Calculated properties

Within r2SCAN+rVV10, the reaction Si-H* + AlH3(NMe3) → Si-AlH2(NMe3)* + H2 (ligand exchange on a hydrogen-ended surface) on 2×1-reconstructed Si(100) surface with each dimer atom capped by a single hydrogen atom (simulation cell of area 1.18 nm²) is found to have a transition-state shift in the cell's outward dipole with respect to the surface before the reaction step of 0.96 e Å, a net charge on the reacting Si atom from Hirshfeld population analysis of the transition state of -0.02 e, a net charge on the reacting Al atom from Hirshfeld population analysis of the transition state of 0.29 e and a Δμ$_z$ per cell (z outward, surface after the step minus surface before, any gaseous product removed) of 0.65 e Å.